0.25 ML O(hcp)/Ru(0001)-(2×2), surface Ru atom (bonded to H, O and 9 Ru; 1.1 Å below the adsorbate-free surface's top heavy atom; one of 3 alike) beside reacted SiHMe3 (split into C3H9Si (on O) and H (on Ru)), adsorbed at an areal density of 0.99/nm² by r2SCAN on r2SCAN+rVV10 geometries (remark: other products may be lower) → ground-state QTAIM charge of Ru 0.28 e, Bader charge on Ru in the core-hole state, including the charge of the hole -0.04 e, spread of the Ru 3d5/2 initial-state shifts across like atoms (highest minus lowest) 0.18 eV